With ωB97M-V//ωB97X-D3(BJ), we obtain for the gas-phase dissociative electron attachment e⁻ + AsH(tBu) → AsH⁻ + tBu (remark: not checked against measurements) a minimum energy thermochemically required for the reaction at 0 K of 1.17 eV.
With B2GP-PLYP-D3(BJ)//ωB97X-D3(BJ), we obtain for the gas-phase dissociative electron attachment e⁻ + SbHMe → SbMe⁻ + H (remark: not checked against measurements) a minimum energy thermochemically required for the reaction at 0 K of 1.60 eV.
With PBE0-D3(BJ)//ωB97X-D3(BJ), we obtain for the gas-phase dissociative ionization e⁻ + In(iPr)2 → In(iPr) + iPr⁺ + 2 e⁻ (remark: not checked against measurements) a minimum energy thermochemically required for the reaction at 0 K of 8.12 eV.
With CCSD(T)//ωB97X-D3(BJ), we obtain for the dipolar dissociation (DD) channel e⁻ + TiCl3I → Cl⁻ + [TiCl2I]⁺ + e⁻ (gas phase) (remark: not checked against measurements; some of this molecule's thresholds have a large triples correction) a minimum energy thermochemically required for the reaction at 0 K of 9.00 eV.
Calculations on the gas-phase DI channel e⁻ + SiHClBr2 → 2e⁻ + SiClBr2⁺ + H with ωB97M-V//ωB97X-D3(BJ) (remark: not checked against measurements) yield a minimum energy thermochemically required for the reaction at 0 K of 11.41 eV.
With CCSD(T)//ωB97X-D3(BJ), we obtain for the dipolar dissociation (DD) channel e⁻ + WF3Cl → Cl⁻ + [WF3]⁺ + e⁻ (gas phase) (remark: not checked against measurements; a ground state's spin is unsure) a minimum energy thermochemically required for the reaction at 0 K of 8.81 eV.
With PBE0-D3(BJ)//ωB97X-D3(BJ), we obtain for the gas-phase dissociative ionization e⁻ + SnMe3(NSi2H6) → SnMe3⁺ + NSi2H6 + 2 e⁻ (remark: not checked against measurements) a minimum energy thermochemically required for the reaction at 0 K of 9.93 eV.
With CCSD(T)//ωB97X-D3(BJ), we obtain for the gas-phase dissociative electron attachment e⁻ + GeH3(NMe2) → GeH2(NMe2)⁻ + H (remark: not checked against measurements) a minimum energy thermochemically required for the reaction at 0 K of 1.85 eV.
With B2GP-PLYP-D3(BJ)//ωB97X-D3(BJ), we obtain for the gas-phase DEA reaction CHClI + e⁻ → CHI + Cl⁻ (remark: not checked against measurements; a ground state's spin is unsure) a minimum energy thermochemically required for the reaction at 0 K of 0.22 eV.
Calculations on dissociative ionization of gaseous InCl2(NSi2H6) to InCl2⁺ + NSi2H6 + 2e⁻ by electron impact with CCSD(T)//ωB97X-D3(BJ) (remark: not checked against measurements) yield a minimum energy thermochemically required for the reaction at 0 K of 11.48 eV.
Calculations on the gas-phase reaction e + CFBrI → CFBr + I⁺ + 2e with B2GP-PLYP-D3(BJ)//ωB97X-D3(BJ) (remark: not checked against measurements) yield a minimum energy thermochemically required for the reaction at 0 K of 11.64 eV.
With ωB97M-V//ωB97X-D3(BJ), we obtain for the gas-phase dissociative ionization e⁻ + SbMe2(iPr) → SbMe2 + iPr⁺ + 2 e⁻ (remark: not checked against measurements) a minimum energy thermochemically required for the reaction at 0 K of 9.47 eV.
With B2GP-PLYP-D3(BJ)//ωB97X-D3(BJ), we obtain for the gas-phase dissociative ionization e⁻ + TeCl(SMe) → Te(SMe)⁺ + Cl + 2 e⁻ (remark: not checked against measurements; a ground state's spin is unsure) a minimum energy thermochemically required for the reaction at 0 K of 10.67 eV.
Calculations on the gas-phase dissociative ionization e⁻ + Hthd → (CH3)3CC(OH)CHCO⁺ + tBu + 2 e⁻ (parent molecule: 2,2,6,6-tetramethyl-3,5-heptanedione (enol)) with B2GP-PLYP-D3(BJ)//ωB97X-D3(BJ) (remark: this method's mean absolute error is over its lab check's limit) yield a minimum energy thermochemically required for the reaction at 0 K of 9.50 eV.
With ωB97M-V//ωB97X-D3(BJ), we obtain for the gas-phase dissociative ionization e⁻ + AsO2F → AsO2 + F⁺ + 2 e⁻ (remark: not checked against measurements) a minimum energy thermochemically required for the reaction at 0 K of 21.24 eV.
Calculations on the gas-phase dissociative ionization e⁻ + ClO → O + Cl⁺ + 2 e⁻ with B2GP-PLYP-D3(BJ)//ωB97X-D3(BJ) (remark: not checked against measurements) yield a minimum energy thermochemically required for the reaction at 0 K of 15.41 eV.
Calculations on the gas-phase reaction e + ZrH2F2 → ZrHF2 + H⁺ + 2e with CCSD(T)//ωB97X-D3(BJ) (remark: not checked against measurements) yield a minimum energy thermochemically required for the reaction at 0 K of 16.75 eV.
With B2GP-PLYP-D3(BJ)//ωB97X-D3(BJ), we obtain for the gas-phase dissociative ionization e⁻ + AsHCl2 → AsCl2 + H⁺ + 2 e⁻ (remark: not checked against measurements) a minimum energy thermochemically required for the reaction at 0 K of 16.25 eV.
With B2GP-PLYP-D3(BJ)//ωB97X-D3(BJ), we obtain for the gas-phase dissociative electron attachment e⁻ + Si(O)Me2 → Si(O)Me⁻ + CH3 (remark: not checked against measurements) a minimum energy thermochemically required for the reaction at 0 K of 1.74 eV.
Calculations on the gas-phase dissociative ionization e⁻ + SiMe3(vinyl) → SiMe3 + C2H3⁺ + 2 e⁻ with B2GP-PLYP-D3(BJ)//ωB97X-D3(BJ) (remark: not checked against measurements) yield a minimum energy thermochemically required for the reaction at 0 K of 12.83 eV.
Calculations on the gas-phase dissociative electron attachment e⁻ + SiMe2F(NHSiMe3) → SiMeF(NHSiMe3)⁻ + CH3 with ωB97M-V//ωB97X-D3(BJ) (remark: not checked against measurements) yield a minimum energy thermochemically required for the reaction at 0 K of 2.72 eV.
With PBE0-D3(BJ)//ωB97X-D3(BJ), we obtain for the gas-phase dissociative electron attachment e⁻ + Al(C5Me5) → Al + C5Me5⁻ (remark: not checked against measurements) a minimum energy thermochemically required for the reaction at 0 K of 2.54 eV.
Calculations on the gas-phase reaction e + RuOF2 → RuOF + F⁺ + 2e with CCSD(T)//ωB97X-D3(BJ) (remark: not checked against measurements; some of this molecule's thresholds have a large triples correction; a ground state's spin is unsure) yield a minimum energy thermochemically required for the reaction at 0 K of 21.52 eV.
Calculations on the gas-phase dissociative electron attachment e⁻ + Se2 → Se⁻ + Se (parent molecule: diselenium) with ωB97M-V//ωB97X-D3(BJ) (remark: not checked against measurements) yield a minimum energy thermochemically required for the reaction at 0 K of 1.16 eV.
With ωB97M-V//ωB97X-D3(BJ), we obtain for the gas-phase dissociative ionization e⁻ + Ni(EtCp)H → NiH + EtCp⁺ + 2 e⁻ (remark: not checked against measurements; a ground state's spin is unsure) a minimum energy thermochemically required for the reaction at 0 K of 10.59 eV.
Calculations on the gas-phase electron-impact dissociative ionization Mo(SiH3)F5 + e⁻ → SiH3⁺ + MoF5 + 2e⁻ with r²SCAN-D4//ωB97X-D3(BJ) (remark: not checked against measurements) yield a minimum energy thermochemically required for the reaction at 0 K of 9.38 eV.
With r²SCAN-D4//ωB97X-D3(BJ), we obtain for the gas-phase DI channel e⁻ + ScCl3 → 2e⁻ + ScCl2⁺ + Cl (remark: not checked against measurements) a minimum energy thermochemically required for the reaction at 0 K of 12.22 eV.
With PBE0-D3(BJ)//ωB97X-D3(BJ), we obtain for dissociative ionization of gaseous Nb(OH)4 to Nb(OH)3⁺ + OH + 2e⁻ by electron impact (remark: not checked against measurements) a minimum energy thermochemically required for the reaction at 0 K of 10.70 eV.
Calculations on the gas-phase DEA reaction NH2Br + e⁻ → NHBr + H⁻ with ωB97M-V//ωB97X-D3(BJ) (remark: not checked against measurements) yield a minimum energy thermochemically required for the reaction at 0 K of 3.21 eV.
With r²SCAN-D4//ωB97X-D3(BJ), we obtain for the gas-phase dissociative electron attachment e⁻ + CuF(NH2) → CuF⁻ + NH2 (remark: not checked against measurements; the double hybrid and the other functionals disagree) a minimum energy thermochemically required for the reaction at 0 K of 1.58 eV.
Calculations on the gas-phase DEA reaction ReO2Cl + e⁻ → ReOCl + O⁻ with ωB97M-V//ωB97X-D3(BJ) (remark: not checked against measurements) yield a minimum energy thermochemically required for the reaction at 0 K of 5.12 eV.
With B2GP-PLYP-D3(BJ)//ωB97X-D3(BJ), we obtain for the reaction RuF(CO)4(g) + e⁻ → Ru(CO)4⁻(g) + F(g) (remark: not checked against measurements) a minimum energy thermochemically required for the reaction at 0 K of 1.24 eV.